Simulation summary

rutile VO2 in P42/mnm, P substituting for O, 1 in 16
functional: DFT (r2SCAN)
remark: doubtful
substitutional energy: 5.56 eV

NiAu3 in C2/m, Zn substituting for Ni, 1 in 8
functional: hybrid DFT (HSE06)
substitutional energy: -1.13 eV

SrCa5O6 in C2/m, Na substitutional on Ca (Na_Ca) (site 1 of 3), 1 in 15
functional: DFT (r2SCAN)
substitutional energy: 4.81 eV

Zr3Pd4Ge2Si2 in C2/m, Ga substitutional on Si (Ga_Si), 1 in 6
functional: DFT (r2SCAN)
substitutional energy: 0.39 eV

PtTe2 in C2/m, Nb substitutional on Pt (Nb_Pt), 1 in 12
functional: r2SCAN+D3(BJ)
substitutional energy: 0.52 eV

Fe5Al8 in I-43m, Tl substituting for Al (12-fold site), 1 in 16
functional: DFT (PBEsol)
substitutional energy: 2.46 eV

HfGeO4 in C2/c, Pb substitutional on Hf (Pb_Hf), 1 in 4
functional: mBEEF
remark: doubtful: it includes the strain energy of another functional's geometry
substitutional energy: 9.19 eV

Zn7S4Te3 in R3m, Sb substitutional on Te (Sb_Te) (site 1 of 3), 1 in 9
functional: MACE-MPA-0 (machine-learned potential)
substitutional energy: 1.26 eV

HgZn2Te3 in Cc, Cu substitutional on Zn (Cu_Zn) (site 2 of 2), 1 in 12
functional: hybrid DFT (HSE06)
remark: doubtful: it includes the strain energy of another functional's geometry
substitutional energy: 1.40 eV

BaPdAuGe2 in Cmme, Sr substitutional on Ba (Sr_Ba), 1 in 6
functional: rev-vdW-DF2
remark: doubtful: it includes the strain energy of another functional's geometry
substitutional energy: 0.00 eV

Mn2FeAl3 in P4/mmm, Ga substitutional on Al (Ga_Al) (13-fold site), 1 in 12
functional: DFT (r2SCAN)
substitutional energy: 0.41 eV

BaAu2SnS4 in I222, O substitutional on S (O_S), 1 in 16
functional: DFT (r2SCAN)
substitutional energy: -0.68 eV

La4N2Se3 in C2/c, Sb substitutional on Se (Sb_Se) (14-fold site), 1 in 12
functional: DFT (PBEsol)
substitutional energy: 3.30 eV

1T-SiTe2, Sb substitutional on Te (Sb_Te), 1 in 36
functional: PBEsol+D3(BJ)
remark: doubtful: it includes the strain energy of another functional's geometry
substitutional energy: 0.53 eV

Ta4GaTe4Se4 in F-43m, Pb substitutional on Ga (Pb_Ga), 1 in 4
functional: DFT (PBEsol)
substitutional energy: 1.86 eV

Cr2TiNbN4 in P1, S substituting for N (site 5 of 8), 1 in 16
functional: SevenNet-l3i5 (machine-learned potential)
substitutional energy: 0.53 eV

Mn4Ir7Ge6 in Im-3m, Re substitutional on Mn (Re_Mn), 1 in 8
functional: DFT (r2SCAN)
remark: not the ground state
substitutional energy: 2.23 eV

FePt3 in P4/mmm, Zn substitutional on Pt (Zn_Pt) (site 2 of 2), 1 in 24
functional: DFT (r2SCAN)
substitutional energy: -0.59 eV

CdZn3Se2Te2 in Pmm2, Cl substituting for Se (next to 4 Zn), 1 in 8
functional: optB86b-vdW
remark: doubtful: it includes the strain energy of another functional's geometry
substitutional energy: 0.72 eV

MgPd2Ga in Fm-3m, In substitutional on Mg (In_Mg), 1 in 8
functional: SevenNet-0 (machine-learned potential)
substitutional energy: 0.70 eV

BaPtBi3 in P1, La substituting for Ba, 1 in 6
functional: PET-MAD-S 1.6 (machine-learned potential)
substitutional energy: -0.01 eV

A15 Mo3Si in Pm-3n, W substituting for Mo, 1 in 24
functional: vdW-DF2
remark: doubtful: it includes the strain energy of another functional's geometry
substitutional energy: 0.36 eV

In2Ga2P3As in Cm, Al substituting for In (next to 4 P), 1 in 8
functional: vdW-DF
remark: doubtful: it includes the strain energy of another functional's geometry
substitutional energy: -1.12 eV

PdWP2 in P6_3/mmc, Bi substitutional on P (Bi_P), 1 in 16
functional: optB88-vdW
remark: doubtful: it includes the strain energy of another functional's geometry
substitutional energy: 2.33 eV

V3W5 in Im-3m, Mo substitutional on W (Mo_W) (next to 8 W), 1 in 20
functional: r2SCAN-L
remark: doubtful: it includes the strain energy of another functional's geometry
substitutional energy: -0.02 eV

CoNi3GeSi3 in R3, Al substituting for Ge, 1 in 4
functional: r2SCAN+rVV10
substitutional energy: -1.68 eV

HfTiTe4 in P2/m, Lu substituting for Hf, 1 in 4
functional: rVV10
substitutional energy: -0.66 eV

V5MoFe2 in I4/mmm, W substitutional on Mo (W_Mo), 1 in 4
functional: DFT (r2SCAN)
substitutional energy: 0.22 eV

WMoS3Se in Pmc2_1, Cl substitutional on S (Cl_S) (site 3 of 3), 1 in 12
functional: HSE06+D3(BJ)
remark: doubtful: it includes the strain energy of another functional's geometry
substitutional energy: 1.63 eV

NiB in C2/c, Ga substitutional on B (Ga_B), 1 in 16
functional: DFT (PBEsol)
substitutional energy: 1.91 eV

V3Cr4 in R-3, Sn substitutional on vanadium (Sn_V), 1 in 12
functional: PET-OMat-S (machine-learned potential)
substitutional energy: 1.26 eV

TaRhSi in Pnma, V substituting for Ta, 1 in 8
functional: DFT (r2SCAN)
substitutional energy: 0.61 eV